First-principles data

Crystal; Space group; System; Theory; Result
TiNi2; Cmcm; +2% strain applied along the [010] axis; HSE06; V/N 12 Å3/atom
zirconium germanate (ZrGeO4); Cmmm; -; LDA; static k value 23